DFT results

r2SCAN gives Ba2PdH2S10O34 [P-1] a number of 5p electrons per barium atom in filled states of 6.0, an occupied Ba 5p band center relative to the valence band maximum of -10.73 eV, a number of 4d electrons per palladium atom in filled states of 8.5, an occupied Pd 4d band center relative to the valence band maximum of -1.15 eV, a number of 1s electrons per hydrogen atom in filled states of 0.3 and an occupied H 1s band center relative to the valence band maximum of -9.61 eV.

r2SCAN predicts that monoclinic Ca2IrO6Ru [C2/m] has a d_NN(Ru–O) of 1.95 Å, a d_NN(Ir–O) of 1.97 Å and a d_NN(Ca–O) of 2.34 Å.

r2SCAN+rVV10 gives orthorhombic Al2Ca3Sb4 [Pnnm] a hull distance of 4 meV per atom, a cohesive energy per atom of 3.65 eV atom⁻¹, a mass per unit volume of 4.22 g/cm3 and a SOC-corrected formation energy of -0.841 eV atom⁻¹.

r2SCAN gives Ca3Cu2Ag4 [C2/m] a volume of 21.6 Å³ per atom.